{"compound": "CeRu4B4", "space_group": "P42/nmc", "method": "DFT (r2SCAN)", "formation energy [eV atom⁻¹]": -0.52}
{"compound": "Na2BiF6", "space_group": "P42/mnm", "method": "DFT (r2SCAN)", "calculated smallest direct band-gap energy Eg,dir [eV]": 2.52}
{"compound": "BaMn2O5", "space_group": "R-3m", "method": "r2SCAN+U", "magnetic moment per atom [Bohr magnetons per atom]": 0.38}
{"compound": "Sc2FeIr3", "space_group": "P-3m1", "method": "DFT (PBE)", "max. atomic moment [Bohr magnetons]": 3.24, "Js [T]": 0.53, "Fermi-level spin polarization magnitude [%]": 62, "energy by which FM order is favored over the best competing order [meV per magnetic atom]": 21}